BaSrGeO$_{4}$ (space group P2$_{1}$2$_{1}$2$_{1}$, No. 19)
functional: DFT (PBEsol)
bulk elastic modulus: 76 GPa